First-principles data

| Crystal | Case | Theory | Remark | Thermochemical threshold Eth(0 K) [eV] |
|---|---|---|---|---|
| gas-phase dissociative ionization e⁻ + CoCp(C2Me2) → CoCp + MeC≡CMe⁺ + 2 e⁻ | C2Me2: 2-butyne | B2GP-PLYP-D3(BJ)//ωB97X-D3(BJ) | not checked against measurements; a ground state's spin is unsure; spin-contaminated | 10.96 |